Simulation summary

formula	symmetry	case	method	remark	result	experiment
In2Te3 (diindium tritelluride)	-	two-dimensional crystal, two layers, turned 180°, Te over Te	DFT-LDA	-	E_vac − EF 5.51 eV	-
ZrCl (zirconium monochloride)	-	two-dimensional crystal, two layers, turned 180°, Cl over Zr	DFT-LDA	doubtful	DOS within ~0.2 eV of EF 0.251 states/eV per atom	-
Cd3SSeTe	Cm, no. 8	-	PET-OMat-S (machine-learned potential)	-	bulk modulus B 43 GPa	-
BaSrTiRuO6	P4/mmm	2 + 2 superlattice	DFT (PBE)	doubtful	DOS within ~0.4 eV of EF 0.335 states/eV per atom	-
Bi2S3 (bismuth(III) sulfide)	-	two-dimensional crystal, two layers, parallel, S over S	HSE06+D3(BJ)	-	calculated bandgap energy 1.56 eV	-
GaAlIn2N4	Cm, no. 8	1 + 1 superlattice	DFT (PBEsol)	-	D_calc 6.067 g/cc; avg. NN distance rNN 1.976 Å; unit cell dimension a 12.24 Å; unit cell dimension b 3.327 Å; length of lattice vector c 5.810 Å; conventional-cell β 117.8 deg	-
Ga3In3P2As2Sb2	Pmm2, no. 25	1 + 1 superlattice	r2SCAN meta-GGA	-	mean interatomic distance between gallium and its 4 nearest neighbouring atoms 2.523 Å	-
Zr4C2SeS	P-3m1	2 + 2 superlattice	r2SCAN meta-GGA	-	ΔEf -1.51 eV/atom	-
ScNb	P-6m2	3 + 3 superlattice	MACE-MPA-0 (machine-learned potential)	-	volume 21.2 Å³ per atom	-
WTaCN	P3m1, no. 156	4 + 4 superlattice	PET-OMat-S (machine-learned potential)	-	volume 13.1 Å³ per atom	-
zinc-blende gallium(III) phosphide	F-43m, no. 216	-	revPBE	-	harmonic mean of the directional hole effective masses 0.189 m_0	hole mass = 0.5 m_e (298 K)
GeSe2 (germanium diselenide)	-	two-dimensional crystal	r²SCAN+D3(BJ)	-	valence band maximum below the vacuum level 5.89 eV	-